Computed values

With PBEsol on rescaled r2SCAN geometries, we obtain for a free-standing (10$\bar{1}$0) slab, 0.7 nm thick, of ruthenium (#194) (6 atomic planes, Ru termination top and bottom with bulk-truncated d$_{12}$ = 0.78 Å, ordered H adsorption on the top side, coverage 8.7 atoms/nm²) (remark: functionals differ widely on its moments) a largest local magnetic moment on any atom of 0.00 μ_B.
Calculations on the etch reaction GaF3(s) + TMEDA(g) → GaF3(TMEDA)(g) (TMEDA = tetramethylethylenediamine) of crystalline GaF$_3$ (R-3c) with rev-vdW-DF2//r2SCAN+rVV10 (remark: only r2SCAN+rVV10 has a lab check's verdict) yield a ΔE$_{rxn}$ per atom removed (overall reaction) of 0.19 eV.
With LAK + Boltzmann transport with a constant mean free path, we obtain for MgAl2Si2 (P-3m1) (r2SCAN structure) (remark: not checked against measurements) a [ρ(B) − ρ(0)]/ρ(0) (orbital, B ⊥ J, mean of three axes, Bλ = 100 T nm) of 4.2 %, a [ρ(B) − ρ(0)]/ρ(0) (orbital, B ⊥ J, mean of three axes, Bλ = 1000 T nm) of 130 %, a longitudinal orbital magnetoresistance Δρ/ρ at Bℓ = 100 T nm, averaged over three axes of 1.2 % and a longitudinal orbital magnetoresistance Δρ/ρ at Bℓ = 1000 T nm, averaged over three axes of 10 %.
Calculations on a Zn atom (neighbours O at 1.87, 1.89 and 1.97 Å; nearest metal Zn at 2.87 Å; 1.81 Å from the defect) at an O vacancy (charge +1; the missing O was bonded to 1 Ga and 3 Zn; nearest metals Ga at 1.7 Å, Zn at 1.8 Å, Zn at 2.6 Å, Zn at 2.6 Å and Zn at 3.5 Å) in a-Ga-Zn-O (cation ratio Ga:Zn = 1:2) with LAK on r2SCAN geometries (remark: not checked against measurements; a learned potential made the glass; the isotropic part lacks core polarization; this form is never the stable one in HSE06) yield an A$_{iso}$(⁶⁷Zn) of 30.7 MHz, a ⁶⁷Zn hyperfine principal value (smallest in magnitude) of 21.1 MHz, a ⁶⁷Zn hyperfine coupling A$_{yy}$ (intermediate-magnitude principal value) of 25.5 MHz and a ⁶⁷Zn hyperfine principal value (largest in magnitude) of 45.7 MHz.
With PBEsol + Boltzmann transport with a constant relaxation time, we obtain for ZrOsGe (#189) (r2SCAN-relaxed structure) (remark: the same calculation in r2SCAN missed its lab check on Hall coefficients for a constant mean free path; a component's sign depends on the scattering that is assumed; so anisotropic that a polycrystal's value can lie far from the mean) an ordinary R$_H$ (B ∥ a, B → 0, 295 K) of 0.582 ×10⁻¹⁰ m³/C, an initial slope dρ_H/dB of the ordinary Hall resistivity at 295 K for B ∥ c (negative if electron-like) of -17.3 ×10⁻¹⁰ m³/C and an orientationally averaged weak-field ordinary Hall coefficient at 295 K of -5.37 ×10⁻¹⁰ m³/C.
With ωB97M-V with measured sublimation enthalpies, we obtain for the reaction MoH2Cp2(g) + 10 NH3(g) → Mo(s) + 10 HCN(g) + 16 H2(g) (remark: this method missed its lab check) a 298 K reaction enthalpy of 16.64 eV.
Calculations on the reaction SiH* → H* + Si* on Ru/Si-terminated CsCl-type RuSi(110) with rev-vdW-DF2 (remark: this method missed its lab check) yield an activation energy (E$_a$) relative to the adsorbed reactant state of 0.42 eV.
With HSE06 on r2SCAN geometries, we obtain for a Zn atom (bonded to 5 O at 1.94 to 2.33 Å) in am-InGaZnO$_4$ (undefected host, quenched structure no. 1) (remark: such values missed their lab check; a learned potential made the glass) a ⁶⁷Zn NMR quadrupolar coupling parameter C_Q of -18.6 MHz.